Computed values

Task: estimate the r2SCAN result for La diffusing by the vacancy mechanism in Ni<sub>2</sub>Si in Pnma (at a Ni lattice site with a paired Ni vacancy, cell axes ordered b < a < c).
Answer: Bader atomic charge of lanthanum in the transition-state configuration 1.15 e, transition-state lanthanum magnetic moment 0 Bohr magnetons, relaxation volume ΔV<sub>rel</sub> at the transition state 26.4 Å3, minimum La-Ni distance at the transition state 2.64 Å and minimum La-Si distance at the transition state 2.67 Å

Q: What does HSE06 on r2SCAN geometries give for an added Ir atom in a-Ga<sub>2</sub>O<sub>3</sub> (ε<sub>F</sub> = E<sub>g</sub>/2, referenced to the VBM) (remark: not checked against measurements; a learned potential made the glass)?
A: The stable charge state q is 3 e.

Task: estimate the PBEsol ΔSCF on HSE06 geometries result for an added N atom (bonded to 2 Ga at 1.90 to 1.99 Å, 1 Zn at 1.95 Å and 1 Hf at 2.39 Å; 0.7 Å into the amorphous InGa3Zn2O8 from the interface) at an O vacancy with 2 N in place of 2 O beside it (charge 0; 0.2 Å into the amorphous InGa3Zn2O8 from the interface) in a stack of amorphous HfO<sub>2</sub>/amorphous InGa<sub>3</sub>Zn<sub>2</sub>O<sub>8</sub> heterostructure (remark: atoms' shifts narrowly missed their lab check; one small model of the interface; includes a wider rearrangement of the stack; atoms move off their sites).
Answer: N 1s core-level binding energy referenced to the a-InGa<sub>3</sub>Zn<sub>2</sub>O<sub>8</sub> VBM (calibrated against one experimental line) 395.45 eV

Q: What does optB88-vdW//rev-vdW-DF2 give for the reaction Ir(C2H4)2(Cp)* → Ir(C2H4)(Cp)* + C2H4* on Ir(211) precovered with 5.5 H per nm² (1.82 nm² surface supercell) (remark: the same calculation in rev-vdW-DF2 missed its lab check on clean surfaces' barriers)?
A: The apparent activation barrier, referenced to the gas-phase reactant is -2.49 eV.